| Formula | Space group | System | Theory | Remark | Lattice thermal conductivity at 300 K with a boundary scattering length of 20 nm [W/(m·K)] | Lattice thermal conductivity at 300 K with a boundary scattering length of 100 nm [W/(m·K)] | Lattice thermal conductivity at 300 K with a boundary scattering length of 1000 nm [W/(m·K)] |
|---|---|---|---|---|---|---|---|
| 3C-carborundum | No. 216 | Er substitutional on Si, 1 × 10²⁰ cm⁻³ neutral defects, each with 1 unpaired spin | r2SCAN + T-matrix and Boltzmann transport | this method missed its lab check; leaves out scattering by the defect's spin or reorientation; may not be converged in the phonon mesh | 29.8 | 63.9 | 95.2 |